Computed values

Q: What does DFT-HSE06 give for S on Te's site in free-standing monolayer 2H-MoTe2?
A: The most stable charge with Fermi level in mid gap is 0.00 e and the only stable charge is 0.00 e.